DFT results

r²SCAN gives the lutetium iridium silicide LuIr2Si2 in P4/nmm, no. 129 an E_form of -1.09 eV atom⁻¹.

r2SCAN+rVV10 predicts that the calcium magnesium arsenide CaMg2As2 in P-3m1, no. 164 has an E_form of -1.14 eV atom⁻¹.

r2SCAN+rVV10 gives magnesium germanium phosphide in I-42d, no. 122 an E_form of -0.39 eV atom⁻¹.

GGA-PBE gives silicon pyrophosphate in I-4, no. 82 an E_form of -2.18 eV atom⁻¹.

GGA-PBEsol predicts that CaMnN2 in I-42d has an E_form of -0.68 eV atom⁻¹.

r²SCAN predicts that the lithium calcium fluoride Li2CaF4 in Cmcm, no. 63 has an E_form of -3.56 eV atom⁻¹.

r2SCAN+U predicts that Ag3Co2F7 in P-1 has an E_form of -1.74 eV atom⁻¹.

r2SCAN+rVV10 gives chromium selenide bromide in Pmmn, no. 59 an E_form of -0.94 eV atom⁻¹.

GGA-PBE gives rock-salt LaS in Fm-3m an E_form of -2.17 eV atom⁻¹. As measured, it has a formation enthalpy of -456 kJ/mol (298 K).

r2SCAN+rVV10 gives La3SbO4(OH) in R3m an E_form of -2.97 eV atom⁻¹.

r²SCAN predicts that La3Pt2Sn3 in Cmcm has an E_form of -1.01 eV atom⁻¹.

r²SCAN predicts that the barium praseodymium nickel oxide BaPrNiO4 in P4/nmm, no. 129 has an E_form of -2.48 eV atom⁻¹.

GGA-PBE predicts that Cu3TaTe4 in P-43m has an E_form of -0.26 eV atom⁻¹.

r²SCAN gives the lanthanum niobium antimonide La3NbSb5 in P-62m, no. 189 an E_form of -1.07 eV atom⁻¹.

r²SCAN gives TiNiGa intermetallic in P-62m, no. 189 an E_form of -0.58 eV atom⁻¹.

r²SCAN gives cesium hexafluoroarsenate in R-3, no. 148 an E_form of -2.67 eV atom⁻¹.

r2SCAN+rVV10 gives ZrTaSe in P4/nmm an E_form of -0.93 eV atom⁻¹.

GGA-PBE gives the platinum indium gallium oxide PtIn6Ga2O8 in Fm-3m, no. 225 an E_form of -1.43 eV atom⁻¹.

r²SCAN predicts that NdH2F in Fm-3m, no. 225 has an E_form of -1.71 eV atom⁻¹.

r²SCAN predicts that the cesium nickel telluride Cs2NiTe2 in P-1, no. 2 has an E_form of -0.81 eV atom⁻¹.

r²SCAN gives LiSc3Al2 intermetallic in P-3m1, no. 164 an E_form of -0.33 eV atom⁻¹.

GGA-PBE gives Na4TaO4Cl in P-1 an E_form of -2.15 eV atom⁻¹.

r2SCAN+rVV10 predicts that tungsten diselenide in P-6m2, no. 187 has an E_form of -0.59 eV atom⁻¹. Experiment gives WSe2 (P63/mmc) a formation enthalpy of -190.2 kJ/mol (298.15 K, third-law evaluation of vapour pressures at 1173-1423 K, uncertainty 10 kJ/mol, Knudsen effusion).

r2SCAN+rVV10 gives TaO2Cl2 in Cmmm an E_form of -2.17 eV atom⁻¹.

r²SCAN gives ScRh2Be intermetallic in Fm-3m, no. 225 an E_form of -0.74 eV atom⁻¹.

r²SCAN gives HfB6 in Pm-3m an E_form of 0.09 eV atom⁻¹.

r²SCAN predicts that PbSnAsS in P4/nmm, no. 129 has an E_form of -0.31 eV atom⁻¹.

r2SCAN+rVV10 predicts that TiMn5Ga3Sn in Pm has an E_form of -0.19 eV atom⁻¹.

r²SCAN gives the rhodium phosphide Rh8P3 in Pm-3m, no. 221 an E_form of -0.45 eV atom⁻¹.

r²SCAN gives the sodium barium gallium hydride NaBaGaH6 in F-43m, no. 216 an E_form of -0.27 eV atom⁻¹.

GGA-PBE gives the zirconium iron antimonide ZrFeSb in F-43m, no. 216 an E_form of -0.45 eV atom⁻¹.

r²SCAN gives the gadolinium tantalum tungsten carbide GdTa2W2C5 in R-3m, no. 166 an E_form of -0.30 eV atom⁻¹.